{"formula": "Cd3ZnSe2Te2", "sg": "Cmm2", "xc": "HSE06@PBE", "calculated E_gap [eV]": 1.33}
{"formula": "ferroelectric lithium niobate(112̄0) surface", "case": "d_slab = 10.1 Å", "xc": "HSE06@PBE", "calculated E_gap [eV]": 5.08, "lab value": "bulk LiNbO3 (R3c): band gap 4.0 eV (approximate value)"}
{"formula": "monoclinic CdSnO₂", "sg": "Cm, no. 8", "xc": "r²SCAN", "calculated E_gap [eV]": 1.37}
{"formula": "thorium diantimonide (ThSb₂)", "case": "(100) film, ca. 9 Å thick", "xc": "LDA", "calculated E_gap [eV]": 0.00}
{"formula": "wurtzite boron phosphide", "xc": "HSE06+D3(BJ)", "calculated E_gap [eV]": 1.67, "lab value": "BP (F-43m): band gap 2.0 eV (298 K)"}
{"formula": "rhombohedral InGaPAs(112̄0) surface", "sg": "R3m, no. 160", "case": "d_slab = 4.1 Å", "xc": "HSE", "calculated E_gap [eV]": 2.43}
{"formula": "monoclinic Hg₃Sb₂S₂Cl₈", "sg": "C2/m, no. 12", "xc": "r2SCAN+D3(BJ)", "calculated E_gap [eV]": 3.10}
{"formula": "trigonal CsTlI₂", "sg": "P3̄m1, no. 164", "xc": "SCAN", "calculated E_gap [eV]": 3.20}
{"formula": "germanium monosulfide (GeS)", "case": "sheet", "xc": "GGA-PBEsol", "calculated E_gap [eV]": 1.18}
{"formula": "cubic Li₈SO₃", "sg": "Pm3̄m, no. 221", "xc": "r²SCAN", "calculated E_gap [eV]": 3.99}
{"formula": "monoclinic Ti₅VC₆(0 1 0) surface", "sg": "C2/m, no. 12", "case": "d_slab = 4.5 Å", "xc": "r²SCAN", "calculated E_gap [eV]": 0.00}
{"formula": "Bi₄Sb₂Te₄S₅", "case": "sheet", "xc": "HSEsol", "calculated E_gap [eV]": 0.98}